First-principles data

Task: estimate the HISS result for Al on Zn's site next to a vacancy of Ga in InGaZnO4 (space group P2/m) (with its cations ordered, net spin 1 μB at charge +1 and 0 μB at charge 0) (remark: one charge is never the lowest (negative U); such barriers missed their lab check, and real ones can be far lower).
Answer: classical electron trapping barrier from configuration-coordinate potential energy curves, defect charge +1 before capture 0.01 eV, nonradiative electron capture barrier in the Marcus approximation, charge state +1 before capture 0.01 eV and Marcus-theory energy barrier to hole capture, initial charge 0 0.05 eV

Q: What does r²SCAN+rVV10 give for monoclinic (P21/c) HfO2 with Y on 6.25% of the cation sites, Ce on 3.12% of the cation sites and compensating vacancies on 1.56% of the O sites (stress-free, one quasi-random Hf29Y2CeO63 cell) (remark: not checked against measurements)?
A: The average high-frequency dielectric constant ε<sub>∞</sub> is 4.61.

Q: What does r²SCAN molecular dynamics give for a recoiling Ga atom in gallium antimonide (GaSb) (space group F-43m) (PKA coordinated by 4 Sb, 144-atom supercell, 0 K, recoil about 3° off [110] and 38° from the direction to a bonded neighbor, impact parameter 0.2 Å with the Ga atom 4.3 Å ahead, single trajectory, PKA energy 8.29 eV)?
A: The PKA displacement magnitude Δr(t = 60.65 fs) is 2.10 angstrom, the PKA displacement magnitude Δr(t = 89.26 fs) is 2.80 angstrom, the PKA displacement magnitude Δr(t = 128.85 fs) is 3.51 angstrom, the PKA displacement magnitude Δr(t = 196.35 fs) is 4.03 angstrom, the PKA displacement magnitude Δr(t = 293.85 fs) is 4.56 angstrom and the PKA displacement magnitude Δr(t = 436.35 fs) is 5.44 angstrom.

Q: What does r2SCAN meta-GGA give for an O atom (bonded to 1 In and 2 Ga; 3.88 Å from the defect) at interstitial H (charge -1; as a hydroxyl; nearest metals Ga at 2.3 Å, Ga at 2.4 Å, In at 2.6 Å, In at 2.8 Å and Ga at 3.0 Å) in amorphous In-Ga oxide (In:Ga = 2:1) (remark: such values missed their lab check; a learned potential made the glass; it may ionize in a larger cell; metals trap two of the electrons, and in HSE06 such forms are almost never as stable as charge +1; includes a lasting rearrangement of the glass)?
A: The C_Q (e²qQ/h) of ¹⁷O is 4.67 MHz and the asymmetry parameter η of the electric field gradient tensor is 0.84.

Task: estimate the PW6B95-D3(BJ)//ωB97X-D3(BJ) result for the gas-phase reaction Mo(CO)5 + Si(OH)(CH3)(OSiH3)2 → MoH(OSi(CH3)(OSiH3)2)(CO)5 (second reactant: a molecular model of a silanol beside a methyl; surface modeled: a low-k organosilicate) (remark: not checked against measurements; the path may end in a higher isomer of the product).
Answer: ΔH of reaction at 298 K -11.6 kJ/mol

Q: What does HISS give for Sn on Ga's site with added H near the interface of amorphous Al2O3 on β-Ga2O3(-201) (at a depth of 0.5 Å inside the β-Ga<sub>2</sub>O<sub>3</sub>, measured from interface 1) (remark: one site in one model; not checked against measurements)?
A: The passivation reaction energy (negative if exothermic) exchanging atoms with H2 molecules (Fermi level at mid-gap of β-Ga2O3) is -1.32 eV.

Q: What does r²SCAN + T-matrix and Boltzmann transport give for substitutional B on the Hf site (BHf) in m-HfO<sub>2</sub> (charge state +3, off-site B (interstitial–vacancy-like), free-carrier scattering neglected, defect concentration 1×10²⁰ cm⁻³, directionally averaged) (remark: this method missed its lab check on dopants that give free carriers; the defect's scattering is probably a little low; the host's anharmonic force constants fit less well than usual)?
A: The decrease in the lattice contribution to the thermal conductivity at 300 K is 31 % and the excess thermal resistivity at 300 K is 34 m K/kW.

Q: What does HSE06-D3(BJ)//r²SCAN+rVV10 give for the reaction Sn* + 4 F* + 2 CO(g) → Sn vacancy + SnF4(CO)2(g) at a top Sn atom (originally bonded to 5 O and 1 F) on SnO<sub>2</sub>(110) (rutile, fluorinated, F coverage 9.3 nm⁻²) (1.29 nm² slab cell) (remark: not checked against measurements; sensitive to the slab's thickness)?
A: The overall reaction energy per removed atom is 5.25 eV.

Task: estimate the HSE06 hybrid DFT result for Zr on Al's site next to interstitial H in wurtzite AlN (space group P63mc) (charge -1, spin 1/2, about Cs symmetry, nucleus: Al with 4 N at 1.85 to 1.91 Å, 3.06 Å from the atom with the most spin) (remark: the isotropic part lacks core polarization).
Answer: smallest-magnitude principal component of A(²⁷Al) 26.1 MHz, ²⁷Al principal hyperfine constant A<sub>ii</sub> (middle in magnitude) 26.8 MHz and ²⁷Al principal hyperfine constant A<sub>ii</sub> (largest in magnitude) 27.9 MHz

Q: What does PBEsol on HSE06 geometries give for substitutional Ta on the Hf site (TaHf) in ordered Hf<sub>0.5</sub>Zr<sub>0.5</sub>O<sub>2</sub> (space group Pc) (polar orthorhombic phase, Hf and Zr in alternate (001) planes, charge 0, spin 1/2, about C1 symmetry, nucleus: Zr with 7 O at 2.04 to 2.26 Å, 3.92 Å from the atom with the most spin) (remark: hardly checked against measurements for such a metal; the isotropic part is numerically unsure by about 3 MHz; the isotropic part lacks core polarization)?
A: The ⁹¹Zr Fermi contact term A<sub>iso</sub> is -4.16 MHz.

Task: estimate the r²SCAN+rVV10 on rev-vdW-DF2 geometries result for an ordered monolayer of the thiol C7H8S (R-SH → RS* + ½ H2, R = benzyl) on bare Al(111) substrate (surface density 4.15 molecules per nm², 2 in each cell) (remark: not checked against measurements; a thicker slab binds a little more weakly).
Answer: reaction energy per molecule relative to the uncoated surface and gas-phase molecules (negative = favorable) -1.53 eV

Q: What does LAK with a full core hole on r²SCAN geometries give for an O atom (neighbours Zn at 1.92 Å (which has 4 O), Zn at 1.93 Å (4 O), In at 2.08 Å (6 O)) in In-Zn-O in the amorphous phase (In:Zn at. ratio 1:2) (melt-quench model no. 4, without defects, 1 eV smearing, energy calibration from the experimental ZnO peak position) (remark: such values missed their lab check; a learned potential made the glass)?
A: The E<sub>onset</sub> (O K-edge, σ = 0.25 Mb) is 531.53 eV, the intensity-weighted mean energy of the O K-edge absorption (528–548 eV) is 538.30 eV, the X-ray absorption peak energy E<sub>p</sub> (O K edge, 1st of 3 peaks) is 534.0 eV, the energy position of oxygen K-edge XANES peak 2 of 3 is 537.8 eV and the O K-edge XAS peak energy E<sub>peak</sub> (3rd of 3) is 541.4 eV.

Task: estimate the PBEsol on HSE06 geometries result for Ti on Mg's site next to a vacancy of Mg in MgO (space group Fm-3m) (charge -1, spin 1/2, about Cs symmetry).
Answer: net spin magnetization summed over all Mg sites 0.03 electrons, net spin magnetization summed over all O sites 0.12 electrons and net spin magnetization summed over all Ti sites 0.85 electrons

Task: estimate the HSE06 ΔSCF on r²SCAN geometries result for an O atom (of a hydroxyl; neighbours Ga at 1.93 Å (which has 4 O), Ga at 1.98 Å (5 O); H at 1.003 Å; 1.0 Å from the defect) at interstitial H (charge +1; as a hydroxyl; nearest metals Ga at 2.3 Å, Ga at 2.4 Å, Ga at 2.7 Å, Ga at 3.0 Å and Ga at 3.0 Å) in a-InGaZnO (In:Ga:Zn = 1:4:1) (remark: a learned potential made the glass; without the cell's charged background, about 0.2 eV higher per unit of positive charge).
Answer: XPS chemical shift ΔE<sub>b</sub> of the O 1s level relative to its mean in the defect-free film 1.28 eV

Task: estimate the r²SCAN with HSE06 band edges result for substitutional Sn on the P site (SnP) in ordered In<sub>0.25</sub>Al<sub>0.75</sub>P (space group P-43m) (alloy with ordered site occupancies, growth conditions best suited to forming the defect, μ_Sn − μ_Sn(elemental) = 0 eV, μ_P − μ_P(elemental) = -0.76 eV) (remark: the defect may not keep this charge in a larger cell; an unsure finite-size correction; not checked against measurements).
Answer: E<sub>form</sub> at the VBM (q = +4) 2.30 eV

Task: estimate the HSE06 on r²SCAN geometries result for an O atom (neighbours Ga at 1.89 Å (which has 3 O), Ga at 1.98 Å (5 O), Ga at 2.06 Å (5 O); 3.02 Å from the defect) at an O vacancy (charge 0; the missing O was bonded to 3 Ga and 1 Zn; nearest metals Ga at 1.4 Å, Ga at 1.8 Å, Zn at 2.6 Å, Ga at 2.8 Å and Ga at 3.5 Å) in Ga-Zn-O in the amorphous phase (Ga:Zn at. ratio 5:1) (remark: such values missed their lab check; a learned potential made the glass; includes a lasting rearrangement of the glass; the sign means little, as η is near 1).
Answer: C_Q (e²qQ/h) of ¹⁷O -4.03 MHz and asymmetry parameter η of the electric field gradient tensor 1

Task: estimate the HSE06 on r²SCAN+rVV10 geometries result for boron- and lanthanum-codoped wurtzite AlN, with 8.33% and 8.33% of cation sites occupied, respectively (zero stress, one Al<sub>40</sub>B<sub>4</sub>La<sub>4</sub>N<sub>48</sub> SQS supercell, coherent switching path through the planar layered-hexagonal structure).
Answer: calculated band gap (at the transition state) 3.22 eV

Task: estimate the HSE06 on r²SCAN geometries result for an O atom (bonded to 3 Ga; 2.92 Å from the defect) at interstitial H (charge -1; as a hydroxyl; nearest metals Zn at 2.4 Å, Ga at 2.5 Å, Ga at 2.6 Å, Zn at 2.6 Å and Ga at 2.9 Å) in Ga-Zn-O in the amorphous phase (Ga:Zn at. ratio 1:1) (remark: such values missed their lab check; a learned potential made the glass; metals trap two of the electrons).
Answer: C_Q (e²qQ/h) of ¹⁷O 5.60 MHz

Task: estimate the HSE06 ΔSCF result for a Ga atom (bonded to 3 O at 1.83 to 1.84 Å and 1 N at 1.87 Å; bonded to the added N; 6.8 Å into the amorphous InGa3Zn2O8 from the interface) at N on O's site with added H (charge 0; 4.9 Å into the amorphous InGa3Zn2O8 from the interface) in a stack of amorphous InGa<sub>3</sub>Zn<sub>2</sub>O<sub>8</sub> capped with amorphous HfO<sub>2</sub> (remark: atoms' shifts narrowly missed their lab check; one small model of the interface; includes a wider rearrangement of the stack).
Answer: ΔE<sub>B</sub>(Ga 2p) referenced to the average line position inside the a-InGa<sub>3</sub>Zn<sub>2</sub>O<sub>8</sub> layer without the defect -0.72 eV

Task: estimate the HSE06 on r²SCAN geometries result for an O atom (bonded to 2 In and 2 Zn; 2.72 Å from the defect) at an O vacancy holding one H (charge -1; as H on metal; the missing O was bonded to 3 In and 1 Ga; nearest metals In at 2.0 Å, Ga at 2.1 Å, In at 2.2 Å, In at 2.2 Å and Zn at 3.3 Å) in a-InGaZnO (In:Ga:Zn = 3:1:2) (remark: such values missed their lab check; a learned potential made the glass; it may ionize in a larger cell; metals trap two of the electrons, and in HSE06 such forms are almost never as stable as charge +1).
Answer: C_Q (e²qQ/h) of ¹⁷O 2.59 MHz

Task: estimate the DFT (PBEsol) result for the band of the O-H stretch of OH bonded to Hf (the 2nd highest in wavenumber of 3 such; one mode per cell) at the reacting site before the step Hf-O-H* + ZnEt2 → Hf-O-ZnEt* + C2H6 (earlier: HfCl4 binds at O-H and loses Cl as HCl, then H2O replaces the grafted group's Cl with OH, releasing HCl (three times)) on (101) surface of α-cristobalite SiO<sub>2</sub> with 4.9 Q³ silanols/nm² (1.6 nm² per periodic cell) (remark: such values missed their lab check in r2SCAN+rVV10).
Answer: harmonic frequency ω 3752 1/cm

Task: estimate the ωB97M-V/SMD//B3LYP-D4 result for the aqueous cleavage of the Si-N bond of Si(OSiH3)(NH2)2-NHSiH3 (a cluster model of silicon oxynitride) by two HF (3 further explicit waters, etchant at 1 mol/L, its parts already together, associative path) (remark: this method missed its lab check; probably overstates the barrier, as another protonated group would leave first; another path, with a much lower barrier, may be taken instead; ωB97M-V's Si-N barriers are far below those from measured etch rates).
Answer: ΔG‡ at 25 °C (maximum rise in G from the reactants or any prior minimum) 25.1 kJ/mol and log10(k<sub>Eyring</sub>/s⁻¹) per bond at 25 °C with 1 mol/L pre-associated etchant 8.4

Q: What does PBEsol on r²SCAN geometries give for one impact of a neutral 25 eV Ar atom on one-layer-thick 2D WSe<sub>2</sub> (θ<sub>in</sub> = 0°, aimed 0.1 Å from the topmost atom, here Se, along a line 0.10 Å from Se in the top level and 1.81 Å from W 1.7 Å below the top level, surface at 0 K, at peak projectile force) (remark: not checked against measurements; one trajectory, not a mean)?
A: The potential energy change ΔE<sub>pot</sub> from the resting slab and far-off projectile is 16.61 eV.

Task: estimate the r²SCAN+rVV10 result for the reaction Zn-O + H2 → Zn-H + H-O of one molecule with one Zn-O bond in a-ZnSnO<sub>3</sub> (at one 2.07 Å bond picked for a low transition state, with the attacked Zn bonded to 4 O, and the leaving O to 3 Zn and 1 Sn at angles of 97°, 111° and 125° to the bond, with the molecule beside it, before it reacts) (remark: a learned potential made the glass; other bonds change too).
Answer: atoms-in-molecules (AIM) charge on the Zn undergoing attack 1.33 e, net Bader charge on the departing O -1.23 e, q<sub>Bader</sub>(attacking H of the molecule) -0.08 e and Bader effective charge of the H atom that undergoes transfer 0.08 e